gallium antimonide in F-43m, cubic (in shear on (111) along [-1-12], other stresses relaxed) was studied in DFT-r2SCAN, where its strain energy at 1.4% shear strain equals 0.5 meV/atom, its strain energy at 3.5% shear strain equals 3.3 meV/atom, its strain energy at 7% shear strain equals 13.4 meV/atom, its strain energy at 10.5% shear strain equals 30.8 meV/atom, its strain energy at 14% shear strain equals 55.4 meV/atom and its strain energy at 17.5% shear strain equals 86.5 meV/atom.
zirconium dioxide in P21/c, monoclinic (baddeleyite structure, axes a < b < c, β = 99°, in shear on (110) along [001], other stresses relaxed) was studied in DFT-r2SCAN, where its strain energy at 1.4% shear strain equals 0.6 meV/atom, its strain energy at 3.5% shear strain equals 3.6 meV/atom, its strain energy at 7% shear strain equals 14.4 meV/atom, its strain energy at 8.8% shear strain equals 22.4 meV/atom, its strain energy at 10.5% shear strain equals 32.1 meV/atom and its strain energy at 12.2% shear strain equals 43.3 meV/atom.
Within DFT-r2SCAN, Ni3Sn4 in C2/m, monoclinic (Ni3Sn4-type structure, axes b < c < a, β = 105°, in tension along [001], other stresses relaxed) is found to have an elastic strain energy per atom under a tensile strain of 1% of 0.8 meV/atom, an elastic strain energy per atom under a tensile strain of 2.5% of 4.6 meV/atom, an elastic strain energy per atom under a tensile strain of 5% of 16.4 meV/atom, an elastic strain energy per atom under a tensile strain of 7.5% of 33.1 meV/atom, an elastic strain energy per atom under a tensile strain of 8.8% of 42.5 meV/atom and an elastic strain energy per atom under a tensile strain of 10% of 52.3 meV/atom.
Within DFT-r2SCAN, boron arsenide in F-43m, cubic (in shear on (110) along [1-10], other stresses relaxed) is found to have a strain energy at 1.4% shear strain of 0.9 meV/atom, a strain energy at 3.5% shear strain of 5.8 meV/atom, a strain energy at 7% shear strain of 23.1 meV/atom, a strain energy at 10.5% shear strain of 51.8 meV/atom, a strain energy at 14% shear strain of 91.3 meV/atom and a strain energy at 17.5% shear strain of 140.6 meV/atom.
silicon carbide in F-43m, cubic (in biaxial tension in (100), equal strains in the plane, free along its normal) was studied in DFT-r2SCAN, where its strain energy at 0.8% biaxial strain equals 1.8 meV/atom, its strain energy at 2% biaxial strain equals 11.4 meV/atom, its strain energy at 4% biaxial strain equals 43.8 meV/atom, its strain energy at 6% biaxial strain equals 94.9 meV/atom, its strain energy at 8% biaxial strain equals 162.4 meV/atom and its strain energy at 10% biaxial strain equals 244.5 meV/atom.
Within DFT-r2SCAN, Cu3Sn in Pmmn (D0a structure, axes b < c < a, in tension along [100], other stresses relaxed) is found to have an elastic strain energy per atom under a tensile strain of 1% of 0.5 meV/atom, an elastic strain energy per atom under a tensile strain of 2.5% of 2.8 meV/atom, an elastic strain energy per atom under a tensile strain of 5% of 10.0 meV/atom, an elastic strain energy per atom under a tensile strain of 7.5% of 19.8 meV/atom, an elastic strain energy per atom under a tensile strain of 8.8% of 25.4 meV/atom and an elastic strain energy per atom under a tensile strain of 10% of 31.5 meV/atom.
indium nitride in P63mc, hexagonal (wurtzite structure, in tension along [10-10], other stresses relaxed) was studied in DFT-r2SCAN, where its elastic strain energy per atom under a tensile strain of 15% equals 162.7 meV/atom, its elastic strain energy per atom under a tensile strain of 16.2% equals 187.9 meV/atom, its elastic strain energy per atom under a tensile strain of 16.9% equals 200.9 meV/atom and its elastic strain energy per atom under a tensile strain of 17.2% equals 207.4 meV/atom.
Within DFT-r2SCAN, niobium disilicide in P6222, hexagonal (C40 structure, in tension along [0001], other stresses relaxed) is found to have an elastic strain energy per atom under a tensile strain of 1% of 1.9 meV/atom, an elastic strain energy per atom under a tensile strain of 2.5% of 11.4 meV/atom, an elastic strain energy per atom under a tensile strain of 5% of 42.1 meV/atom, an elastic strain energy per atom under a tensile strain of 7.5% of 87.5 meV/atom, an elastic strain energy per atom under a tensile strain of 10% of 143.9 meV/atom and an elastic strain energy per atom under a tensile strain of 12.5% of 209.4 meV/atom.
Within DFT-r2SCAN, nickel monoaluminide in Pm-3m, cubic (in uniaxial strain normal to (110), lateral lattice held) (remark: past the first instability in r2SCAN) is found to have an elastic strain energy per atom under a tensile strain of 12% of 129.9 meV/atom, an elastic strain energy per atom under a tensile strain of 15% of 188.8 meV/atom, an elastic strain energy per atom under a tensile strain of 18% of 252.5 meV/atom, an elastic strain energy per atom under a tensile strain of 21% of 318.7 meV/atom, an elastic strain energy per atom under a tensile strain of 24% of 385.3 meV/atom and an elastic strain energy per atom under a tensile strain of 27% of 450.6 meV/atom.
Within DFT-r2SCAN, ZrSi2 in Cmcm (C49 structure, axes c < a < b, in tension along [010], other stresses relaxed) is found to have an elastic strain energy per atom under a tensile strain of 15% of 147.7 meV/atom, an elastic strain energy per atom under a tensile strain of 17.5% of 191.9 meV/atom, an elastic strain energy per atom under a tensile strain of 20% of 237.7 meV/atom and an elastic strain energy per atom under a tensile strain of 22.5% of 282.7 meV/atom.
Within DFT-r2SCAN, ruthenium(IV) oxide in P42/mnm, tetragonal (rutile-type structure, in shear on (010) along [001], other stresses relaxed) (remark: run without spin, though a magnetic state lies lower at the highest stress) is found to have a strain energy at 21% shear strain of 171.2 meV/atom and a strain energy at 24.5% shear strain of 230.0 meV/atom.